Calculated properties

At the SevenNet-l3i5 (machine-learned potential) level, IrNi₃Si₄ (Pmc2₁) shows an atomic volume of 12.9 A^3/atom.
At the PW91 level, a sheet of In2Ga2SSe3 (+4.8% biaxial strain in its plane) (remark: doubtful) shows a VBM depth below vacuum of 5.88 eV.